Computed values

## gas-phase dissociative ionization e⁻ + GaF3(thf) → GaF2(thf)⁺ + F + 2 e⁻, thf: tetrahydrofuran
B2GP-PLYP-D3(BJ)//ωB97X-D3(BJ) results
remark: not checked against measurements
0 K thermochemical threshold energy: 12.33 eV